formula  space group  system  theory  remark  result
monoclinic HfO₂  #14  complex formed by a vacant O site and a substitutional Nb impurity at the Hf site, charge 0, spin 1/2, on the O site with 4 Hf at a mean 2.20 Å, about C1 symmetry, nucleus: O with 1 Nb at 2.04 Å and 2 Hf at 2.05 to 2.11 Å, 2.04 Å from the atom with the most spin  PBEsol on HSE06 geometries  the sign means little, as η is near 1  electric quadrupole interaction constant eQV_zz/h of O-17 1.30 MHz
elementary step SiBrI* + * → SiBr* + I* on Mo₅Si₃(110) with Si termination  -  -  rev-vdW-DF2  -  d(Si–I) at the transition state for the bond being cleaved 2.77 Å; TS imaginary mode frequency with a frozen slab (absolute value) 41 1/cm; net QTAIM charge on the adsorbate in the transition state -0.31 e; ZPE correction to E_a,fwd -0.01 eV
Cl on O's site in amorphous In-Ga-Zn oxide (In:Ga:Zn = 3:2:1)  -  at an O site originally bonded to Ga at 1.89 Å, Zn at 1.94 Å, In at 2.18 Å, In at 2.49 Å, Fermi level at the conduction band minimum, against ½Cl2 and ½O2  HSE06  a learned potential made the glass; not checked against measurements; one site in one model; includes a lasting rearrangement of the glass  energy required to form the defect in charge state +1 1.94 eV
a-HfO₂/a-InGaZn₄O₇ stack  -  Ga atom (bonded to 3 O at 1.81 to 2.21 Å and 1 N at 1.83 Å; bonded to the added N; 0.2 Å into the amorphous InGaZn4O7 from the interface) at an O vacancy with 2 N in place of 2 O beside it (charge +6; 1.3 Å into the amorphous InGaZn4O7 from the interface) in a stack  r2SCAN ΔSCF on HSE06 geometries  atoms' shifts narrowly missed their lab check; one small model of the interface; includes a wider rearrangement of the stack; an unsure alignment; atoms move off their sites; the defect has rebonded away from its first site  Ga 2p binding energy shift relative to the average inside the defect-free amorphous InGaZn₄O₇ 0.62 eV
hydroxylated monoclinic ZrO₂(-111) surface (4.5 bridging OH/nm²)  -  Al atom (in CH3AlCl; bonded to C and Cl, and to 2 O of the surface) of the adsorbed product of the step O-H* + AlMe2Cl → O-AlMeCl* + CH4, areal coverage of 0.75 per square nanometer  PBEsol ΔSCF on r2SCAN+rVV10 geometries  not checked against measurements; the product may have lower forms  Al 2p3/2 BE shift from the vapor-phase Me2AlCl value for Al with bonds to 2 C and Cl -2.46 eV
adlayer of NO on aluminum-terminated ZrAl₃(110) with the D0₂₃ structure  -  1.47 nm² surface supercell  RPBE//rev-vdW-DF2  not checked against measurements; the surface itself rearranges  adsorption energy per adsorbate averaged over the adlayer, 8.2 per square nanometre, negative if bound -1.69 eV
ZrB₂ (zirconium boride)  #191  substitutional Ag impurity at the B site, chemical potentials bounded by the elemental phases or spontaneous vacancy formation, competing compounds not considered  r2SCAN  not checked against measurements; may not be converged with the cell's size  dissolution energy of Ag from bulk Ag (Zr-rich) 3.95 eV; dissolution energy of Ag from bulk Ag (B-rich) 5.55 eV
OH-terminated amorphous InGaZnO₄ (6.9 OH nm⁻²)  -  band of the Ga-O stretch of O bonded to Ga and Si (mixed with the antisymmetric Si-Cl stretch of Cl bonded to Si; the lower in wavenumber of 2 such; one mode per cell) at the reacting site after the step O-H* + O-Si(SiCl3)Cl2* → (O)2Si(SiCl3)Cl* + HCl (earlier: Si2Cl6 binds at O-H and loses Cl as HCl; SiCl3 = trichlorosilyl), 1.2 nm² supercell  rev-vdW-DF2  one small patch, and a learned potential made the glass; the product may have lower forms  mean bond length ⟨r⟩ of the stretching bonds 1.864 Å
(101) surface of α-cristobalite SiO₂ with 4.9 Q³ silanols/nm²  -  band of the O-H stretch of weakly hydrogen-bonded OH bonded to Si (4 modes per cell) at the reacting site after the step O-H* + MoOCl4 → O-MoOCl3* + HCl, 1.6 nm² supercell  r2SCAN+rVV10  the product may have lower forms  mean bond length ⟨r⟩ of the stretching bonds 0.964 Å; bond-parallel Cartesian force constant k_∥ between the two bonded atoms 48.6 eV/Å²; length of the H···Cl or H···O hydrogen bond 2.53 Å
amorphous In-Ga-Zn oxide (In:Ga:Zn = 2:3:1)  -  O atom (bonded to 2 Ga and 2 Zn; to 1 In, 2 Ga and 1 Zn without the defect; 1.84 Å from the defect) at an O vacancy with one H 3.9 Å away (charge -1; as H on metal; the missing O was bonded to 1 In, 2 Ga and 1 Zn; the metals nearest to the vacant site are Zn at 1.5 Å, Ga at 1.8 Å, Ga at 2.1 Å, Zn at 2.6 Å and In at 3.6 Å)  r2SCAN  not checked against measurements; a learned potential made the glass; metals trap two of the electrons, and in HSE06 such forms are almost never as stable as charge +1; without the cell's charged background, about 0.2 eV higher per unit of positive charge; with the core hole its sign may differ  initial-state O 1s binding energy relative to the average for oxygen in the defect-free film 0.10 eV; change in the atom's initial-state O 1s binding energy on introducing the defect 0.01 eV
reaction of Al(CH₃)₃ with CH₃CH₂OH to form Al(CH₃CH₂O)(CH₃)₂ and CH₄ in the gas phase  -  -  r2SCAN-D4//ωB97X-D3(BJ)  the same calculation in ωB97M-V missed its lab check on activation energies  298 K activation enthalpy for the singlet channel measured from the separated-reactant asymptote -41.5 kJ mol⁻¹
missing O atom near the interface of a SiO₂ film on GaN(1-100)  -  3.9 Å deep in the a-SiO₂ layer measured from interface 1, bonded to 2 Si  HISS  one site in one model; the same calculation in HSE06 missed its lab check  effective correlation energy U_eff at charge state +1 -1.11 eV